Computed values

crystal	system	functional	remark	result
bulk GaP (F-43m) in which C substitutes for 6.25% of the Ga (N_C = 1.5×10²¹ cm⁻³)	periodic array of neutral dopants, at the undoped r2SCAN lattice, no spin-orbit coupling	LAK on r²SCAN geometries	not checked against measurements	valence-band shift ΔE_v relative to the undoped crystal, aligned at the host cores -0.052 eV; Bloch character retained by the valence band edge 92 %; C contribution to the valence band maximum 0.9 %; valence band edge spin splitting (minority minus majority) 0.027 eV
GaP (F-43m) with Se on 6.25% of the P sites (1.5×10²¹ cm⁻³)	periodic array of neutral dopants, at the undoped r2SCAN lattice, no spin-orbit coupling	TASK on r²SCAN geometries	not checked against measurements	valence-band shift ΔE_v relative to the undoped crystal, aligned at the host cores -0.124 eV; Bloch character retained by the valence band edge 98 %; Se contribution to the valence band maximum 3.6 %; host-core-aligned shift of the conduction band minimum (CBM) with doping -0.156 eV; remaining spectral weight at the bottom of the conduction band 84 %; fraction of the conduction band edge state on selenium 4.9 %
zinc-blende SiC (3C, F-43m) containing 7.6×10²⁰ B atoms/cm³ in place of 1.56% of the Si atoms	periodic array of neutral dopants, at the undoped r2SCAN lattice, no spin-orbit coupling	TASK on r²SCAN geometries	not checked against measurements	valence-band shift ΔE_v relative to the undoped crystal, aligned at the host cores 0.104 eV; Bloch character retained by the valence band edge 94 %; B contribution to the valence band maximum 1.1 %; host-core-aligned shift of the conduction band minimum (CBM) with doping 0.067 eV; remaining spectral weight at the bottom of the conduction band 100 %; fraction of the conduction band edge state on boron 0.2 %
α-Ga2O3 (R-3c) with Ti on 1.56% of the Ga sites (6.5×10²⁰ cm⁻³)	periodic array of neutral dopants, at the undoped r2SCAN lattice, site symmetry 1, no spin-orbit coupling	TASK on r²SCAN geometries	not checked against measurements; another form is close in energy, and other methods may prefer it	valence-band shift ΔE_v relative to the undoped crystal, aligned at the host cores -0.008 eV; Bloch character retained by the valence band edge 99 %; Ti contribution to the valence band maximum 0.1 %; valence band edge spin splitting (minority minus majority) 0.000 eV; host-core-aligned shift of the conduction band minimum (CBM) with doping 0.052 eV; remaining spectral weight at the bottom of the conduction band 99 %
rutile GeO2 (P42/mnm) with Si on 2.08% of the Ge sites (7.5×10²⁰ cm⁻³)	periodic array of neutral dopants, at the undoped r2SCAN lattice, no spin-orbit coupling	LAK on r²SCAN geometries	not checked against measurements	valence-band shift ΔE_v relative to the undoped crystal, aligned at the host cores 0.015 eV; Bloch character retained by the valence band edge 99 %; Si contribution to the valence band maximum 0.0 %; host-core-aligned shift of the conduction band minimum (CBM) with doping 0.011 eV; remaining spectral weight at the bottom of the conduction band 100 %; fraction of the conduction band edge state on silicon 0.6 %
In-doped wurtzite CdSe (P6₃mc) with In on 1.39% of the Cd sites (2.4×10²⁰ cm⁻³)	periodic array of neutral dopants, at the undoped r2SCAN+rVV10 lattice, no spin-orbit coupling	r2SCAN	not checked against measurements	valence-band shift ΔE_v relative to the undoped crystal, aligned at the host cores -0.021 eV; Bloch character retained by the valence band edge 99 %; In contribution to the valence band maximum 0.0 %; host-core-aligned shift of the conduction band minimum (CBM) with doping -0.055 eV; remaining spectral weight at the bottom of the conduction band 98 %; fraction of the conduction band edge state on indium 2.9 %
bulk GaAs (F-43m) in which Sc substitutes for 6.25% of the Ga (N_Sc = 1.4×10²¹ cm⁻³)	periodic array of neutral dopants, at the undoped r2SCAN lattice, no spin-orbit coupling	LAK on r²SCAN geometries	not checked against measurements	valence-band shift ΔE_v relative to the undoped crystal, aligned at the host cores -0.142 eV; Bloch character retained by the valence band edge 93 %; Sc contribution to the valence band maximum 7.5 %; host-core-aligned shift of the conduction band minimum (CBM) with doping 0.127 eV; remaining spectral weight at the bottom of the conduction band 87 %; fraction of the conduction band edge state on scandium 0.3 %
β-Ga2O3 (C2/m) with P on 4.17% of the Ga sites (1.6×10²¹ cm⁻³)	periodic array of neutral dopants, site beside 4 O, at the undoped r2SCAN lattice, site symmetry m, no spin-orbit coupling	TASK on r²SCAN geometries	not checked against measurements; another form is close in energy, and other methods may prefer it	valence-band shift ΔE_v relative to the undoped crystal, aligned at the host cores 0.019 eV; Bloch character retained by the valence band edge 77 %; P contribution to the valence band maximum 0.2 %
MgZnO2 (Pmc2₁) with 3.12% Ge on the Mg site, 6.6×10²⁰ Ge atoms/cm³	ordered alloy, periodic array of neutral dopants, at the undoped r2SCAN lattice, no spin-orbit coupling	LAK on r²SCAN geometries	not checked against measurements	valence-band shift ΔE_v relative to the undoped crystal, aligned at the host cores -0.030 eV; Bloch character retained by the valence band edge 84 %; Ge contribution to the valence band maximum 0.0 %; host-core-aligned shift of the conduction band minimum (CBM) with doping 0.207 eV; remaining spectral weight at the bottom of the conduction band 83 %; fraction of the conduction band edge state on germanium 6.9 %
2H-MoSe2 (P63/mmc) with C on 2.08% of the Se sites (6.7×10²⁰ cm⁻³)	bulk layered crystal, periodic array of neutral dopants, at the undoped r2SCAN+rVV10 lattice, no spin-orbit coupling	LAK on r²SCAN+rVV10 geometries	not checked against measurements	valence-band shift ΔE_v relative to the undoped crystal, aligned at the host cores -0.136 eV; Bloch character retained by the valence band edge 80 %; C contribution to the valence band maximum 2.8 %; host-core-aligned shift of the conduction band minimum (CBM) with doping -0.006 eV; remaining spectral weight at the bottom of the conduction band 91 %; fraction of the conduction band edge state on carbon 1.5 %
InP (F-43m) with Ga on 6.25% of the In sites (1.2×10²¹ cm⁻³)	periodic array of neutral dopants, at the undoped r2SCAN+rVV10 lattice, no spin-orbit coupling	r2SCAN	not checked against measurements	valence-band shift ΔE_v relative to the undoped crystal, aligned at the host cores -0.015 eV; Bloch character retained by the valence band edge 99 %; Ga contribution to the valence band maximum 1.1 %; host-core-aligned shift of the conduction band minimum (CBM) with doping -0.055 eV; remaining spectral weight at the bottom of the conduction band 99 %; fraction of the conduction band edge state on gallium 3.4 %
P63mc ZnO containing 2.6×10²¹ cm⁻³ of As_Zn substitutional defects (6.25% of Zn sites)	periodic array of neutral dopants, at the undoped r2SCAN lattice, site symmetry m, no spin-orbit coupling	LAK on r²SCAN geometries	not checked against measurements	valence-band shift ΔE_v relative to the undoped crystal, aligned at the host cores -0.019 eV; Bloch character retained by the valence band edge 66 %; As contribution to the valence band maximum 0.1 %; host-core-aligned shift of the conduction band minimum (CBM) with doping 0.475 eV; remaining spectral weight at the bottom of the conduction band 77 %; fraction of the conduction band edge state on arsenic 7.3 %
zinc-doped GaAlAs2 (P-4m2) with [Zn_Al] = 1.4×10²¹ cm⁻³ (12.5% of that sublattice)	ordered alloy, periodic array of neutral dopants, at the undoped r2SCAN lattice, no spin-orbit coupling	r2SCAN	not checked against measurements	valence-band shift ΔE_v relative to the undoped crystal, aligned at the host cores 0.163 eV; Bloch character retained by the valence band edge 94 %; Zn contribution to the valence band maximum 3.7 %; host-core-aligned shift of the conduction band minimum (CBM) with doping 0.079 eV; remaining spectral weight at the bottom of the conduction band 99 %; fraction of the conduction band edge state on zinc 0.6 %
2H-MoSe2 (P63/mmc) with Zr on 4.17% of the Mo sites (6.7×10²⁰ cm⁻³)	bulk layered crystal, periodic array of neutral dopants, at the undoped r2SCAN+rVV10 lattice, no spin-orbit coupling	r²SCAN on r²SCAN+rVV10 geometries	not checked against measurements	valence-band shift ΔE_v relative to the undoped crystal, aligned at the host cores 0.109 eV; Bloch character retained by the valence band edge 87 %; Zr contribution to the valence band maximum 3.1 %; host-core-aligned shift of the conduction band minimum (CBM) with doping 0.041 eV; remaining spectral weight at the bottom of the conduction band 95 %; fraction of the conduction band edge state on zirconium 0.3 %
anatase TiO2 (I41/amd) with H at 3.12% of the O positions and a dopant density of 1.8 × 10²¹ /cm³	periodic array of neutral dopants, at the undoped r2SCAN lattice, no spin-orbit coupling	r2SCAN	not checked against measurements	valence-band shift ΔE_v relative to the undoped crystal, aligned at the host cores -0.097 eV; Bloch character retained by the valence band edge 89 %; H contribution to the valence band maximum 0.1 %; host-core-aligned shift of the conduction band minimum (CBM) with doping 0.070 eV; remaining spectral weight at the bottom of the conduction band 98 %; fraction of the conduction band edge state on hydrogen 0.0 %
MgZnO2 (Pmc21) with Nb on 3.12% of the Zn sites (6.6×10²⁰ cm⁻³)	ordered alloy, periodic array of neutral dopants, at the undoped r2SCAN lattice, no spin-orbit coupling	r2SCAN	not checked against measurements	valence-band shift ΔE_v relative to the undoped crystal, aligned at the host cores -0.014 eV; Bloch character retained by the valence band edge 92 %; Nb contribution to the valence band maximum 0.0 %; valence band edge spin splitting (minority minus majority) 0.001 eV; host-core-aligned shift of the conduction band minimum (CBM) with doping -0.016 eV; remaining spectral weight at the bottom of the conduction band 97 %